{"formula": "cubic CsPbF3", "sg": "Pm-3m, No. 221", "xc": "HSE06@PBE", "calculated band-gap energy [eV]": 3.97}